Calculated properties

Te₅S (space group C2, no. 5), temperature: 300, bands: hse06, carriers: electrons, doping: 19 by AMSET without the carriers' screening of phonons (r²SCAN's bands fitted to HSE06's, with spin-orbit coupling) => AMSET electron drift mobility at room temperature 446 cm²/Vs, second-best-axis μ_n at room temperature computed with AMSET 445 cm²/Vs, fraction of electron scattering due to polar phonons in the pure crystal at room temperature 75 %, electron POP scattering rate at room temperature (undoped crystal) 14.8 per ps, μ_n from AMSET at room temperature and 10¹⁹ electrons/cm³ 291 cm²/Vs, electrical conductivity at an electron concentration of 10¹⁹ cm⁻³ and 300 K (AMSET) 466 S/cm
NaSiB₃ (space group Pnma, no. 62), temperature: 300, bands: hse06, carriers: electrons, doping: 19 by AMSET (r²SCAN's bands fitted to HSE06's, without spin-orbit coupling) => AMSET electron drift mobility at room temperature 144 cm²/Vs, second-best-axis μ_n at room temperature computed with AMSET 138 cm²/Vs, fraction of electron scattering due to polar phonons in the pure crystal at room temperature 96 %, electron POP scattering rate at room temperature (undoped crystal) 23.2 per ps, μ_n from AMSET at room temperature and 10¹⁹ electrons/cm³ 103 cm²/Vs, electrical conductivity at an electron concentration of 10¹⁹ cm⁻³ and 300 K (AMSET) 165 S/cm
indium monosulfide (space group Pnnm, no. 58), temperature: 300, bands: hse06, carriers: electrons, doping: 19 by AMSET without the carriers' screening of phonons (r²SCAN's bands fitted to HSE06's, with spin-orbit coupling) => AMSET electron drift mobility at room temperature 83 cm²/Vs, second-best-axis μ_n at room temperature computed with AMSET 63 cm²/Vs, fraction of electron scattering due to polar phonons in the pure crystal at room temperature 94 %, electron POP scattering rate at room temperature (undoped crystal) 54.2 per ps, μ_n from AMSET at room temperature and 10¹⁹ electrons/cm³ 54 cm²/Vs, electrical conductivity at an electron concentration of 10¹⁹ cm⁻³ and 300 K (AMSET) 86 S/cm [experimental value: electron mobility = 50 cm²/(V s) (orthorhombic)]
NaInTe2 (space group I-42d), temperature: 300, bands: hse06, carriers: electrons, doping: 19 by AMSET without the carriers' screening of phonons (r²SCAN's bands fitted to HSE06's, with spin-orbit coupling) => AMSET electron drift mobility at room temperature 108 cm²/Vs, second-best-axis μ_n at room temperature computed with AMSET 109 cm²/Vs, fraction of electron scattering due to polar phonons in the pure crystal at room temperature 91 %, electron POP scattering rate at room temperature (undoped crystal) 64.1 per ps, μ_n from AMSET at room temperature and 10¹⁹ electrons/cm³ 73 cm²/Vs, electrical conductivity at an electron concentration of 10¹⁹ cm⁻³ and 300 K (AMSET) 117 S/cm
Sr₄Sb₂Te (space group I-42d, no. 122), temperature: 300, bands: hse06, carriers: electrons, doping: 19 by AMSET without the carriers' screening of phonons (r²SCAN's bands fitted to HSE06's, with spin-orbit coupling) => AMSET electron drift mobility at room temperature 11 cm²/Vs, second-best-axis μ_n at room temperature computed with AMSET 10 cm²/Vs, fraction of electron scattering due to polar phonons in the pure crystal at room temperature 96 %, electron POP scattering rate at room temperature (undoped crystal) 143.8 per ps, μ_n from AMSET at room temperature and 10¹⁹ electrons/cm³ 9 cm²/Vs, electrical conductivity at an electron concentration of 10¹⁹ cm⁻³ and 300 K (AMSET) 15 S/cm
thallium indium diselenide (space group R3m, no. 160), temperature: 300, bands: hse06, carriers: electrons, doping: 19 by AMSET without the carriers' screening of phonons (r²SCAN's bands fitted to HSE06's, with spin-orbit coupling) => AMSET electron drift mobility at room temperature 110 cm²/Vs, second-best-axis μ_n at room temperature computed with AMSET 86 cm²/Vs, fraction of electron scattering due to polar phonons in the pure crystal at room temperature 99 %, electron POP scattering rate at room temperature (undoped crystal) 67.8 per ps, μ_n from AMSET at room temperature and 10¹⁹ electrons/cm³ 95 cm²/Vs, electrical conductivity at an electron concentration of 10¹⁹ cm⁻³ and 300 K (AMSET) 152 S/cm [experimental value: TlInSe2 (I4/mcm): electron mobility = 225 cm²/(V s)]
CuSeCl₅ (space group C2, no. 5), temperature: 300, bands: hse06, carriers: electrons, doping: 19 by AMSET without the carriers' screening of phonons (r²SCAN's bands fitted to HSE06's, with spin-orbit coupling) => AMSET electron drift mobility at room temperature 12 cm²/Vs, second-best-axis μ_n at room temperature computed with AMSET 1 cm²/Vs, fraction of electron scattering due to polar phonons in the pure crystal at room temperature 82 %, electron POP scattering rate at room temperature (undoped crystal) 177.1 per ps, μ_n from AMSET at room temperature and 10¹⁹ electrons/cm³ 10 cm²/Vs, electrical conductivity at an electron concentration of 10¹⁹ cm⁻³ and 300 K (AMSET) 15 S/cm
Cu₂Mg₂Ca₃As₄ (space group P-3m1, no. 164) by AMSET without the carriers' screening of phonons (r²SCAN's bands fitted to HSE06's, with spin-orbit coupling) => AMSET electron drift mobility at room temperature 95 cm²/Vs, thermoelectric power from AMSET for 10¹⁹ electrons/cm³ at room temperature -308 μV/K, second-best-axis μ_n at room temperature computed with AMSET 132 cm²/Vs, electron POP scattering rate at room temperature (undoped crystal) 43.2 per ps, fraction of electron scattering due to polar phonons in the pure crystal at room temperature 95 %, electrical conductivity at an electron concentration of 10¹⁹ cm⁻³ and 300 K (AMSET) 104 S/cm
Ba2SiSb4 (space group I-42d), temperature: 300, bands: hse06, carriers: electrons, doping: 19 by AMSET without the carriers' screening of phonons (r²SCAN's bands fitted to HSE06's, with spin-orbit coupling) => AMSET electron drift mobility at room temperature 38 cm²/Vs, second-best-axis μ_n at room temperature computed with AMSET 42 cm²/Vs, fraction of electron scattering due to polar phonons in the pure crystal at room temperature 97 %, electron POP scattering rate at room temperature (undoped crystal) 75.2 per ps, μ_n from AMSET at room temperature and 10¹⁹ electrons/cm³ 34 cm²/Vs, electrical conductivity at an electron concentration of 10¹⁹ cm⁻³ and 300 K (AMSET) 54 S/cm
GaInTeSe (space group R3m, no. 160), temperature: 300, bands: hse06, carriers: electrons, doping: 19 by AMSET without the carriers' screening of phonons (r²SCAN's bands fitted to HSE06's, with spin-orbit coupling) => AMSET electron drift mobility at room temperature 251 cm²/Vs, second-best-axis μ_n at room temperature computed with AMSET 242 cm²/Vs, fraction of electron scattering due to polar phonons in the pure crystal at room temperature 91 %, electron POP scattering rate at room temperature (undoped crystal) 24.6 per ps, μ_n from AMSET at room temperature and 10¹⁹ electrons/cm³ 149 cm²/Vs, electrical conductivity at an electron concentration of 10¹⁹ cm⁻³ and 300 K (AMSET) 239 S/cm
Ge₄SbTe₄ (space group P3m1, no. 156), temperature: 300, bands: hse06, carriers: electrons, doping: 19 by AMSET without the carriers' screening of phonons (r²SCAN's bands fitted to HSE06's, with spin-orbit coupling) => AMSET electron drift mobility at room temperature 526 cm²/Vs, second-best-axis μ_n at room temperature computed with AMSET 364 cm²/Vs, fraction of electron scattering due to polar phonons in the pure crystal at room temperature 65 %, electron POP scattering rate at room temperature (undoped crystal) 12.5 per ps, μ_n from AMSET at room temperature and 10¹⁹ electrons/cm³ 424 cm²/Vs, electrical conductivity at an electron concentration of 10¹⁹ cm⁻³ and 300 K (AMSET) 679 S/cm
Sr₄Sb₂Se (space group I-42d, no. 122), temperature: 300, bands: hse06, carriers: electrons, doping: 19 by AMSET without the carriers' screening of phonons (r²SCAN's bands fitted to HSE06's, with spin-orbit coupling) => AMSET electron drift mobility at room temperature 45 cm²/Vs, second-best-axis μ_n at room temperature computed with AMSET 18 cm²/Vs, fraction of electron scattering due to polar phonons in the pure crystal at room temperature 98 %, electron POP scattering rate at room temperature (undoped crystal) 112.2 per ps, μ_n from AMSET at room temperature and 10¹⁹ electrons/cm³ 33 cm²/Vs, electrical conductivity at an electron concentration of 10¹⁹ cm⁻³ and 300 K (AMSET) 53 S/cm
Sn₃RhCo₃Ge₃Te₆ (space group R3, no. 146) by AMSET without the carriers' screening of phonons (r²SCAN's bands fitted to HSE06's, with spin-orbit coupling) => AMSET electron drift mobility at room temperature 78 cm²/Vs, AMSET power factor at room temperature and optimal electron doping 29.9 μW/(cm K²), thermoelectric power from AMSET for 10¹⁹ electrons/cm³ at room temperature -385 μV/K, maximum figure of merit zT under electron doping at room temperature using an assumed lattice thermal conductivity 0.61, second-best-axis μ_n at room temperature computed with AMSET 62 cm²/Vs, electron POP scattering rate at room temperature (undoped crystal) 20.1 per ps
skutterudite Ge₃Ir₂Se₃ by AMSET without the carriers' screening of phonons (r²SCAN's bands fitted to HSE06's, with spin-orbit coupling) => AMSET electron drift mobility at room temperature 46 cm²/Vs, AMSET power factor at room temperature and optimal electron doping 17.9 μW/(cm K²), thermoelectric power from AMSET for 10¹⁹ electrons/cm³ at room temperature -374 μV/K, maximum figure of merit zT under electron doping at room temperature using an assumed lattice thermal conductivity 0.41, second-best-axis μ_n at room temperature computed with AMSET 36 cm²/Vs, electron POP scattering rate at room temperature (undoped crystal) 35.8 per ps
sulvanite-type copper vanadium telluride, temperature: 300, bands: hse06, carriers: electrons, doping: 19 by AMSET without the carriers' screening of phonons (r²SCAN's bands fitted to HSE06's, with spin-orbit coupling) => AMSET electron drift mobility at room temperature 89 cm²/Vs, second-best-axis μ_n at room temperature computed with AMSET 89 cm²/Vs, fraction of electron scattering due to polar phonons in the pure crystal at room temperature 95 %, electron POP scattering rate at room temperature (undoped crystal) 18.0 per ps, μ_n from AMSET at room temperature and 10¹⁹ electrons/cm³ 49 cm²/Vs, electrical conductivity at an electron concentration of 10¹⁹ cm⁻³ and 300 K (AMSET) 79 S/cm
CuTeCl₅ (space group P-1, no. 2) by AMSET without the carriers' screening of phonons (r²SCAN's bands fitted to HSE06's, with spin-orbit coupling) => AMSET electron drift mobility at room temperature 1 cm²/Vs, AMSET power factor at room temperature and optimal electron doping 1.0 μW/(cm K²), thermoelectric power from AMSET for 10¹⁹ electrons/cm³ at room temperature -462 μV/K, maximum figure of merit zT under electron doping at room temperature using an assumed lattice thermal conductivity 0.03, second-best-axis μ_n at room temperature computed with AMSET 1 cm²/Vs, electron POP scattering rate at room temperature (undoped crystal) 416.3 per ps